DFT results

HSE06 on r2SCAN geometries run on 3C-SiC (F-43m) with Zn on 3.12% of the Si sites (1.5×10²¹ cm⁻³), periodic array of neutral dopants, at the undoped r2SCAN lattice, no spin-orbit coupling (remark: not checked against measurements; its carriers are neither clearly free nor bound; the valence band edge is ill-defined) finished: calculated mean energy of the lowest minority-spin impurity band in the gap (above the valence band edge) = 0.31 eV, calculated bottom of the lowest minority-spin impurity band in the gap (above the valence band edge) = 0.22 eV, calculated top of the lowest minority-spin impurity band in the gap (above the valence band edge) = 0.94 eV, filling of the lowest minority-spin impurity band in the gap = 100 %, share on Zn of the lowest minority-spin impurity band in the gap = 19 %, share on Zn's neighbors of the lowest minority-spin impurity band in the gap = 44 %